orthorhombic V₂CrW [No. 44] by TM (remark: doubtful: it includes the strain energy of another functional's geometry) => mixing energy relative to V₃W and Cr₃W in the Immm structure -43.20 meV atom⁻¹